First-principles data

crystal, space group, system, theory, "near-Fermi-level density of states (DOS, window half-width ≈ 0.4 eV) [states/eV per atom]"
ScPt5P, P4/mmm, "neutral antisite platinum on the scandium sublattice, 28-atom supercell", HSE06, 0.306
TaWRu6, P4/mmm, "neutral Ta vacancy, 32-atom cell", HSE06, 0.886
RhPt3Pd3, R-3, -, HSE06, 1.184
Y3PBi2, P-3m1, "neutral missing yttrium atom (next to 3 Bi and 3 P), 24-atom supercell", r²SCAN, 0.334